First-principles data

formula & space group & case & functional & remark & result \\
\hline
monoclinic hafnium oxide & No. 14 & ($\mathrm{Zr_{Hf}}$–$\mathrm{In_{Hf}}$) defect complex, charge 0, spin 1/2, about C1 symmetry, nucleus: O with 2 Hf at 2.07 to 2.11 Å, 1 O at 2.33 Å and 1 In at 2.49 Å, with the most spin & HSE & - & isotropic hyperfine parameter a for ¹⁷O -48.4 MHz; anisotropic ¹⁷O hyperfine coupling constant b (A∥ = a + 2b) -98.8 MHz; ¹⁷O quadrupole coupling constant -11.8 MHz; EFG asymmetry parameter η 0.32; Voronoi spin population of the atom 0.636 electrons; s-orbital spin population in the atom's PAW sphere 0.011 electrons \\
reaction Hf(NH3)Cp2Cl2* → Hf(NH2)Cp2Cl2* + H* on Hf/N-terminated HfN(100) & - & - & harmonic transition-state theory on optB88-vdW//rev-vdW-DF2 & the same calculation in rev-vdW-DF2 missed its lab check on barriers; an adsorbate's ring lies on the surface, and has nearly left its metal; the barrier may be far too high, as the path may not begin at the reactant's lowest pose; only an estimate, as no saddle converged & log10 of the reverse rate constant in s⁻¹ at 300 °C, per site at unit coverages -12.8 \\